First-principles data

ordered Sb2Se0.5Te2.5 [P2/m] by PET-OMat-S+D3(BJ) (machine-learned potential) -> bulk modulus 28 GPa
ordered CsCd0.5Hg0.5Cl3 [Fm-3m] by DFT (LDA) (remark: doubtful: the cell is unstable against strain in DFT) -> bulk modulus 43 GPa